Crystal, Symmetry, Method, Energy difference ΔE with respect to the Cm arrangement having 100% dissimilar-atom pairs [meV atom⁻¹]
Li₂AgTaSeS₃, "P1, triclinic", PBEsol, 210.0